Calculated properties

chalcopyrite BCuS2, +1% biaxial strain in the (001) plane | PBEsol (remark: doubtful) | direction-averaged in-plane stress σip (positive for tension) 1.587 GPa
WTiO4 (space group Cmmm), +1.12% shear strain between [100] and [010] | PBEsol | calculated band gap 0.00 eV
ZnSiO3 (space group Ibam) | PBE | density ρ 3.256 g/cc | mean NN distance 1.702 angstrom | lattice constant a 9.470 angstrom | b-axis lattice constant 11.02 angstrom | unit-cell edge length c 5.532 angstrom | minimum Zn–neighbor distance d_min 1.963 angstrom; vs measured: ZnSiO3 (ilmenite, R-3): density 5.253 g/cm³ (X-ray density, powder X-ray diffraction)
In3BN4 (space group P3m1) | PBEsol | lowest Γ-point phonon frequency excluding acoustic modes (imaginary reported as negative) -283.4 cm-1
LaAgPbSb (space group P4/nmm) | PBE | near-Fermi-level density of states (DOS, window half-width ≈ 0.2 eV) 0.608 states/eV per atom
rock-salt SnAs (space group Fm-3m), at 4 GPa | r2SCAN | near-Fermi-level density of states (DOS, window half-width ≈ 0.2 eV) 0.288 states/eV per atom | mean Fermi speed 15.80 10⁵ m/s
MoRu3 (space group #187) | PBEsol | near-Fermi-level density of states (DOS, window half-width ≈ 0.2 eV) 0.939 states/eV per atom | mean Fermi speed 4.806 10⁵ m/s
GeNi8Si7 (space group #6) | PBEsol (remark: doubtful: it includes the strain energy of another functional's geometry) | formation energy per atom -0.55 eV/atom